Calculated properties

compound  space group  system  functional  remark  result
gas-phase electron-impact dissociative ionization HfI4 + e⁻ → I⁺ + HfI3 + 2e⁻  -  -  r2SCAN-D4//ωB97X-D3(BJ)  not checked against measurements; includes a large, rough spin-orbit shift  thermochemical threshold energy at 0 K 14.08 eV
reaction of adsorbed MoO2F2 with adsorbed B to give adsorbed MoO2F and adsorbed BF on Mo(110) pre-covered with 23.2 B atoms per nm²  -  1.12 nm² of surface per periodic cell  harmonic transition-state theory on rev-vdW-DF2  this method missed its lab check on clean surfaces' barriers; may be too fast, as any rise to the separated fragments isn't counted  log10 of the forward rate constant in s⁻¹ (200 °C, per site at unit coverages) 7.3; log10 of the forward rate constant in s⁻¹ (300 °C, per site at unit coverages) 8.2; log10 of the forward rate constant in s⁻¹ (400 °C, per site at unit coverages) 8.8
a free-standing (100) film of 7 cation layers cut from anatase (I41/amd) TiO2  -  bare  r2SCAN+rVV10  not checked against measurements  surface stress along the cell's 3.77 Å edge (positive if tensile) 2.88 N/m; surface stress perpendicular to the cell's 3.77 Å edge (positive if tensile) 1.54 N/m; magnitude of the shear surface stress along the cell's 3.77 Å edge 0.00 N/m
A-type lanthanum oxide  -  Al atom occupying a La lattice site (Al_La), charge -1, spin 1/2, about Cs symmetry, nucleus: O with 4 La at 2.32 to 2.43 Å, 2.43 Å from the atom with the most spin, mean of 2 alike  r2SCAN on HSE06 geometries  the cell is far too small for this state; in a test radical the isotropic part was over 25% off the all-electron value  isotropic ¹⁷O hyperfine coupling a -4.07 MHz; axial ¹⁷O hyperfine coupling b (A∥ = a + 2b) -3.91 MHz
Ar + In system (two neutral atoms in free space)  -  lowest state found, impact parameter b = 0, vs. E_cm  scalar-relativistic Hartree-Fock  not checked against measurements  distance of closest approach (at 1 eV) 2.523 Å; distance of closest approach (at 3 eV) 2.134 Å; distance of closest approach (at 10 eV) 1.754 Å; distance of closest approach (at 30 eV) 1.437 Å; distance of closest approach (at 100 eV) 1.098 Å; distance of closest approach (at 300 eV) 0.827 Å
amorphous oxide with a metal composition of In:Ga:Zn = 3:1:2  -  In atom (bonded to 6 O; 2.79 Å from the defect) at an O vacancy holding one H (charge -1; as H on metal; the missing O was bonded to 3 In and 1 Zn; nearest metals In at 1.7 Å, In at 2.1 Å, In at 2.5 Å, In at 2.7 Å and Zn at 3.7 Å)  DFT (r2SCAN)  not checked against measurements; a learned potential made the glass; it may ionize in a larger cell; metals trap two of the electrons, and in HSE06 such forms are almost never as stable as charge +1; without the cell's charged background, about 0.2 eV higher per unit of positive charge; with the core hole its sign may differ  initial-state In 1s binding-energy shift (relative to its element's mean in the defect-free film) -0.12 eV; initial-state In 1s binding-energy shift (relative to the same atom without the defect) 0.43 eV
NO_Te defect in free-standing single-layer 2H-MoTe2  -  -  hybrid DFT (HSE06)  -  most stable charge with Fermi level in mid gap 0.00 e; highest stable charge 1 e; lowest stable charge -1 e
propane adsorbed on bare Cu(111)  -  intact molecule, surface coverage 1.14 nm^-2  r2SCAN+rVV10  -  net Bader charge on the adsorbate -0.04 e; work function change on adsorption -0.41 eV
the aqueous cleavage of the Si-Si bond of SiH(OSiH3)(SiH3)-SiH3 (a cluster model of silicon's native oxide) by OH⁻  -  3 further explicit waters, etchant at 1 mol/L, associative path  PBE0-D3(BJ)/SMD//B3LYP-D4  this method missed its lab check; rough, as its top isn't a saddle  Gibbs energy barrier at 25 °C (largest rise from the reactants or any minimum reached first) 37.0 kJ/mol; log10 of the Eyring rate per bond in s⁻¹ (25 °C, 1 mol/L of etchant) 6.3
zinc-blende Si0.5Ge0.5  -  interstitial F adjacent to a Ge vacancy (F_i–V_Ge), ordered alloy, lowest-energy configuration for each charge state  DFT (r2SCAN)  the spin is unsure; not checked against measurements  lowest principal value of the elastic dipole (positive if it expands the crystal) (charge -1, Fermi level at the valence band top) -4.6 eV; middle principal value of the elastic dipole (positive if it expands the crystal) (charge -1, Fermi level at the valence band top) -4.4 eV; highest principal value of the elastic dipole (positive if it expands the crystal) (charge -1, Fermi level at the valence band top) 5.7 eV
zinc oxide  -  Fe atom occupying a Zn lattice site (Fe_Zn), charge +1, spin 5/2, about C3v symmetry, nucleus: O with 4 Zn at 1.96 to 1.98 Å, 4.95 Å from the atom with the most spin, mean of 9 alike  DD-PBE0 on HSE06 geometries  -  isotropic ¹⁷O hyperfine coupling a -0.29 MHz; axial ¹⁷O hyperfine coupling b (A∥ = a + 2b) -0.18 MHz; quadrupole coupling eQVzz/h of ¹⁷O -0.31 MHz; net spin on the atom (in its Voronoi cell) 0.003 electrons
perovskite SrTiO3 with 4 Ca for Sr in 8 formula units  -  one quasi-random cell, (110) film at +2% biaxial strain, space group P1, pseudocubic axes a ≤ b, single domain at 0 K and fixed strain  DFT (LDA)  the same calculation in r2SCAN+rVV10 missed its lab check; the perovskite cell's tilts and polarity may come from its cation order; for one orientation of the dopants; the cell is polar, so this may be a frozen ferroelectric's response; omits the quantum motion that keeps real SrTiO3 non-polar  lowest principal static permittivity 45.2; middle principal static permittivity 138; highest principal static permittivity 339
third activated complex of the reaction in which H3PO4 splits the silicon–nitrogen bond of Si(CH3)2(NH2)-NHSiH3 (a cluster mimicking SiCN) in aqueous solution  -  3 further explicit waters, etchant at 1 mol/L, associative path; at this point: Si-N breaks  B3LYP-D4/C-PCM  -  Si-N distance (bond to the leaving group) 2.922 Å; magnitude of the imaginary frequency 46 cm-1
the gas-phase dissociative electron attachment e⁻ + As(OH) → As⁻ + OH  -  -  B2GP-PLYP-D3(BJ)//ωB97X-D3(BJ)  not checked against measurements  thermochemical threshold energy at 0 K 2.48 eV
amorphous-phase Ga2O3  -  Ga atom (bonded to 5 O; 3.75 Å from the defect) at an O vacancy holding one H (charge +1; as H on metal; the missing O was bonded to 3 Ga; nearest metals Ga at 1.8 Å, Ga at 2.0 Å, Ga at 2.3 Å, Ga at 3.1 Å and Ga at 3.2 Å)  HSE06 on r2SCAN geometries  such values missed their lab check; a learned potential made the glass; the sign means little, as η is near 1  quadrupole coupling C_Q of ⁷¹Ga 20.4 MHz
bare WC(0001), ending in W  -  reaction SiMe3(NMe2) → SiMe3* + NMe2* (SiMe3(NMe2) = (dimethylamino)trimethylsilane), cell footprint 0.88 nm²  r2SCAN+rVV10  an unconfirmed saddle  Bader charge of the reacting W atom at the transition state 1.00 e; Bader charge of the reacting Si atom at the transition state 2.53 e; Bader charge of the reacting N atom at the transition state -1.45 e
gas-phase reaction Zr(N(CH3)2)4 + Si(NH2)4 → Zr(NHSi(NH2)3)(N(CH3)2)3 + HN(CH3)2  -  second reactant: a molecular model of an amino group; surface modeled: silicon nitride  transition-state theory with Eckart tunneling on r2SCAN-D4//ωB97X-D3(BJ)  not checked against measurements; another of the model's groups binds in the highest saddle, which may lie too low; overstated, as the saddle lies below the reactants  log10 of the rate constant in cm³ molecule⁻¹ s⁻¹ (100 °C, high-pressure limit) -14.4; log10 of the rate constant in cm³ molecule⁻¹ s⁻¹ (200 °C, high-pressure limit) -14.8; log10 of the rate constant in cm³ molecule⁻¹ s⁻¹ (300 °C, high-pressure limit) -15.0; log10 of the rate constant in cm³ molecule⁻¹ s⁻¹ (400 °C, high-pressure limit) -15.1
one Zr atom on a free-standing pristine TaS2 monolayer with the trigonal prismatic 1H structure  -  -  RPBE on rev-vdW-DF2 geometries  not checked against measurements  barrier to pass through the sheet from where it lands 3.93 eV
amorphous SiO2 with 4.1 OH groups per square nanometer and the Mo(CO)5 adsorbate left when Mo(CO)6 reacts and CO leaves  -  reaction Mo(CO)5* + H2 → Mo(CO)4(H2)* + CO, cell footprint 1.45 nm²  HSE06-D3(BJ)//r2SCAN+rVV10  not checked against measurements; a higher saddle may lie on the way; an unconfirmed saddle; one patch of a glass that a learned potential made; the slab has a lower form  activation barrier (from the adsorbed state) 1.10 eV; transition-state energy (relative to the separated reactants) 0.99 eV
InGaZnO4 (amorphous, quench rate = 3 K/ps)  -  In atom (bonded to 5 O; 3.62 Å from the defect) at an O vacancy (charge +2; the missing O was bonded to 1 Ga and 2 Zn; nearest metals Ga at 2.0 Å, Zn at 2.1 Å, Zn at 2.7 Å, Ga at 3.1 Å and Ga at 3.1 Å)  LAK on r2SCAN geometries  such values missed their lab check, which had only other elements; a learned potential made the glass; the structure isn't a minimum in HSE06; includes a lasting rearrangement of the glass  quadrupole coupling C_Q of ¹¹⁵In -285 MHz
alpha-alumina  R-3c, No. 167  C atom occupying an O lattice site (C_O), charge -1, spin 1/2, about C2 symmetry, nucleus: O with 4 Al at 1.84 to 1.99 Å, 2.79 Å from the atom with the most spin, mean of 2 alike  r2SCAN on HSE06 geometries  -  quadrupole coupling eQVzz/h of ¹⁷O 2.86 MHz; net spin on the atom (in its Voronoi cell) 0.011 electrons
Ca in place of Al at the 180° domain wall on (21-30) in wurtzite AlN  -  an IDB* with a kink every 2½ cells, whose step moves those kinks, charge -1, one defect per 82 Å² of wall  r2SCAN+rVV10  not checked against measurements  barrier for the same area of wall without the defect 1.025 eV
wurtzite BeO  P63mc  interstitial Co, in the growth that favours it most, with chemical potentials relative to the elements of 0 eV for Co  r2SCAN with HSE06 band edges  a lower state may be missing; the guest may have taken a host atom's site; not checked against measurements  formation energy with Fermi level at valence band top (charge +2) -0.01 eV
wurtzite CoO(0001) with 5.7 bridging OH per nm² (a model of native cobalt oxide)  -  tricarbonyl(trimethylenemethane)ruthenium adsorbed on a full inhibitor layer of acetic acid (bound by AcOH + OH* → C2H3O2* + H2O; 5.7 per nm²), less one molecule per cell,, cell footprint 1.40 nm²  r2SCAN+rVV10  not checked against measurements  molecular adsorption energy (negative if bound) -0.72 eV